{"formula": "SnTiSi2O8", "sg": "I-4m2", "xc": "GGA-PBEsol", "hole mass (harmonic mean over directions) [m_e]": 1.927, "shear modulus (Hill average) [GPa]": 96.97, "Young's modulus (Hill average) [GPa]": 253.8, "elastic constant C11 [GPa]": 390.7, "elastic constant C12 [GPa]": 82.15}
{"formula": "WMoS3Se", "sg": "P3m1, no. 156", "case": "+2.4% biaxial strain in the (0001) plane, other dimensions held", "xc": "GFN1-xTB (tight binding)", "remark": "doubtful: it relaxed to a cell whose proportions differ from the given one's by over 8%", "hole mass (harmonic mean over directions) [m_e]": 0.617, "energy relative to the unstrained cell [meV/atom]": 12.67, "mean in-plane stress, positive in tension [GPa]": 4.564}
{"formula": "InGa3S4", "sg": "P3m1", "xc": "PBE+D3(BJ)", "hole mass (harmonic mean over directions) [m_e]": 0.362}
{"formula": "ZrSe2", "case": "two-dimensional crystal", "xc": "DFT-LDA", "remark": "doubtful: the gap is so narrow that the bands may be inverted", "hole mass (harmonic mean over directions) [m_e]": 0.151}
{"formula": "BaAl2TiO6", "sg": "P4/mmm", "xc": "GGA-PBE", "hole mass (harmonic mean over directions) [m_e]": 1.774}
{"formula": "Sc2AlGaO6", "sg": "R3, no. 146", "case": "+3.6% biaxial strain in the (0001) plane", "xc": "GGA-PBEsol", "hole mass (harmonic mean over directions) [m_e]": 0.910}
{"formula": "rhombohedral RbGeI3", "sg": "R3m", "case": "+3% biaxial strain in the (10-10) plane", "xc": "GGA-PBEsol", "remark": "doubtful: the k-mesh, or the interpolation on it, may be too coarse", "hole mass (harmonic mean over directions) [m_e]": 0.081, "energy relative to the unstrained cell [meV/atom]": 5.056}
{"formula": "TiSi5N8", "sg": "I-4", "xc": "GGA-PBEsol", "remark": "doubtful", "hole mass (harmonic mean over directions) [m_e]": 1.552}